Calculations on the (110) face of PtNi5 (space group #123) (t_film = 5.5 Å) with optPBE-vdW (remark: doubtful: it includes the strain energy of another functional's geometry) yield a surface energy σ of 2.14 J/m^2. With HSE03, we obtain for the (0001) face of americium(III) chloride (AmCl3) (space group #176) (t_film = 8.2 Å) (remark: doubtful: it includes the strain energy of another functional's geometry) a surface energy σ of 0.13 J/m^2. Calculations on the (010) face of NiCu2Al2 (space group #8) (t_film = 3.5 Å) with HSE06 (remark: doubtful: it includes the strain energy of another functional's geometry) yield a surface energy σ of 1.61 J/m^2. Calculations on the (100) surface of LaRhSi2 (space group P21/m) (8.8 Å film) with HSEsol+SOC (remark: doubtful: it includes the strain energy of another functional's geometry) yield a surface energy σ of 1.45 J/m^2. With HISS, we obtain for the (110) surface of NiCuZnAl (space group P4mm) (6.1 Å film) (remark: doubtful: it includes the strain energy of another functional's geometry) a surface energy σ of 1.54 J/m^2. With PBEsol, we obtain for the (11-20) face of SrZnGa (space group #194) (t_film = 6.8 Å) a surface energy σ of 0.97 J/m^2. Calculations on the (100) face of LaBiTe (space group #62) (t_film = 4.0 Å) with MS1 (remark: doubtful: it includes the strain energy of another functional's geometry) yield a surface energy σ of 0.85 J/m^2. With SevenNet-l3i5 (machine-learned potential), we obtain for the (110) face of Hf2NbAg (space group #123) (t_film = 4.8 Å) a surface energy σ of 1.28 J/m^2. Calculations on the (0001) face of Pt2Cu (space group #194) (t_film = 19.7 Å) with HSE06 (remark: doubtful: it includes the strain energy of another functional's geometry) yield a surface energy σ of 1.01 J/m^2. With HSE06, we obtain for the (010) surface of Zr2ZnAl (space group Amm2) (5.0 Å film) (remark: doubtful: it includes the strain energy of another functional's geometry) a surface energy σ of 1.81 J/m^2. Calculations on the (010) face of Sc3Ga2N5 (space group #71) (t_film = 4.4 Å) with MACE-MPA-0 (machine-learned potential) yield a surface energy σ of 1.06 J/m^2. Calculations on the (110) face of IrCo2Al (space group #123) (t_film = 3.7 Å) with r2SCAN+rVV10 yield a surface energy σ of 2.29 J/m^2. With r2SCAN+rVV10, we obtain for the (10-10) face of ZrNi3Zn2 (space group #164) (t_film = 3.6 Å) a surface energy σ of 2.09 J/m^2. Calculations on the (001) surface of AlP (space group P42/mnm) (7.8 Å film) with PET-OMat-S (machine-learned potential) yield a surface energy σ of 0.81 J/m^2. Calculations on the (010) face of NaLiZnSe2 (space group #12) (t_film = 4.0 Å) with r²SCAN yield a surface energy σ of 0.44 J/m^2. Calculations on the (10-10) face of Rb2NaP (space group #194) (t_film = 18.2 Å) with BLYP yield a surface energy σ of 0.36 J/m^2. Calculations on the (100) surface of Pb4SnS5 (space group C2/m) (12.0 Å film) with HSE06 yield a surface energy σ of 0.28 J/m^2. Calculations on the (101) face of CaHf4Zn5 (space group #123) (t_film = 13.0 Å) with PET-MAD-S 1.6 (machine-learned potential) yield a surface energy σ of 1.80 J/m^2. Calculations on the (100) face of Sn5SSe4 (space group #12) (t_film = 12.1 Å) with PET-MAD-S 1.6 (machine-learned potential) (remark: doubtful: the cell, or its vacuum, may be too small for this result) yield a surface energy σ of 0.14 J/m^2. With r²SCAN, we obtain for the (100) face of Ni7Ge2Si (space group #139) (t_film = 7.2 Å) a surface energy σ of 1.60 J/m^2. With PBEsol, we obtain for the (100) surface of BaAgBi (space group P4/nmm) (7.5 Å film) a surface energy σ of 0.59 J/m^2. With PBEsol, we obtain for the (010) face of Al2GaPAs2 (space group #44) (t_film = 17.8 Å) a surface energy σ of 0.84 J/m^2. With r²SCAN, we obtain for the (11-20) face of IrCo2Pt (space group #166) (t_film = 7.9 Å) a surface energy σ of 2.28 J/m^2. With WC, we obtain for the (010) surface of Ba2Si (space group Pnma) (7.9 Å film) (remark: doubtful: it includes the strain energy of another functional's geometry) a surface energy σ of 0.69 J/m^2. With LDA, we obtain for the (100) face of TaIrNiZn (space group #119) (t_film = 7.8 Å) (remark: doubtful: it includes the strain energy of another functional's geometry) a surface energy σ of 2.74 J/m^2. Calculations on the (110) face of RbScO2 (space group #122) (t_film = 4.2 Å) with SevenNet-0 (machine-learned potential) yield a surface energy σ of 0.91 J/m^2. Calculations on the (11-20) face of TiCo2Al2 (space group #160) (t_film = 8.2 Å) with r²SCAN (remark: doubtful: it includes the strain energy of another functional's geometry) yield a surface energy σ of 1.51 J/m^2. With vdW-DF3-opt1, we obtain for the (010) face of TcP3 (space group #62) (t_film = 7.7 Å) (remark: doubtful: it includes the strain energy of another functional's geometry) a surface energy σ of 1.77 J/m^2. Calculations on the (100) surface of MgH2OCl2 (space group Pnma) (8.8 Å film) with PBEsol yield a surface energy σ of 0.24 J/m^2. Calculations on the (11-20) face of TaW2MoP4 (space group #187) (t_film = 4.8 Å) with SevenNet-l3i5 (machine-learned potential) yield a surface energy σ of 1.97 J/m^2. Calculations on the (010) face of La6GeTe3S2 (space group #12) (t_film = 19.3 Å) with HSE06 (remark: doubtful: it includes the strain energy of another functional's geometry) yield a surface energy σ of 0.77 J/m^2. With r²SCAN, we obtain for the (10-10) surface of IrCu3 (space group P63/mmc) (9.0 Å film) a surface energy σ of 1.45 J/m^2.